Hg2STe (P-4m2) / DFT-LDA / bulk modulus B_0 54 GPa